{"compound": "Si2CGe", "space_group": "#160", "method": "DFT (PBEsol)", "density of states within about 0.2 eV of the Fermi level [states/eV per atom]": 0.223, "mean Fermi velocity [10⁵ m/s]": 7.054}
{"compound": "NiAg2Cu2Al5 (0 1 0)", "space_group": "#8", "system": "4.1 Å thick layer", "method": "DFT (r2SCAN)", "density of states within about 0.2 eV of the Fermi level [states/eV per atom]": 0.600}
{"compound": "RhCuAl2", "space_group": "P4/mmm", "method": "DFT (PBE)", "density of states within about 0.2 eV of the Fermi level [states/eV per atom]": 0.297, "mean Fermi velocity [10⁵ m/s]": 7.125}
{"compound": "NaIn2 (10-11)", "space_group": "#191", "system": "13.8 Å thick layer", "method": "PBE+D3", "density of states within about 0.2 eV of the Fermi level [states/eV per atom]": 0.447}
{"compound": "TaInS2", "space_group": "#187", "method": "DFT (PBE)", "density of states within about 0.2 eV of the Fermi level [states/eV per atom]": 0.374, "mean Fermi velocity [10⁵ m/s]": 4.885}
{"compound": "Pd4S", "space_group": "#114", "method": "PBE+rVV10L", "density of states within about 0.2 eV of the Fermi level [states/eV per atom]": 0.515}
{"compound": "MgRuN2", "space_group": "R3m", "system": "(11-20) surface, 6.5 Å film", "method": "r²SCAN+rVV10", "density of states within about 0.2 eV of the Fermi level [states/eV per atom]": 0.411}
{"compound": "PtSn4 (0 0 1)", "space_group": "#68", "system": "9.8 Å thick layer", "method": "DFT-LDA", "density of states within about 0.2 eV of the Fermi level [states/eV per atom]": 0.545}